DFT results

Formula; Case; Theory; Remark; Result
an isolated pair of neutral Cr and Nb atoms; lowest electronic state found, head-on collision, by centre-of-mass energy; scalar-relativistic PBE0; not checked against measurements; "distance of closest approach at 1000 eV 0.585 Å; distance of closest approach at 3000 eV 0.4046 Å"
an isolated pair of neutral Pd and Te atoms; lowest electronic state found, head-on collision, by centre-of-mass energy; scalar-relativistic r²SCAN; not checked against measurements; "distance of closest approach at 1000 eV 0.718 Å; distance of closest approach at 3000 eV 0.519 Å"
pair of neutral Si and As atoms in vacuum; lowest state found, impact parameter b = 0, vs. Ecm; scalar-relativistic Hartree-Fock; not checked against measurements; "distance of closest approach at 1 eV 1.778 Å; distance of closest approach at 3 eV 1.666 Å; distance of closest approach at 10 eV 1.474 Å; distance of closest approach at 30 eV 1.238 Å; distance of closest approach at 100 eV 0.937 Å; distance of closest approach at 300 eV 0.704 Å"
pair of neutral Cd and Ir atoms in vacuum; lowest state found, impact parameter b = 0, vs. Ecm; scalar-relativistic Hartree-Fock; "not checked against measurements; lacks spin-orbit coupling, which matters here"; "distance of closest approach at 1 eV 2.291 Å; distance of closest approach at 3 eV 2.091 Å; distance of closest approach at 10 eV 1.825 Å; distance of closest approach at 30 eV 1.553 Å; distance of closest approach at 100 eV 1.247 Å"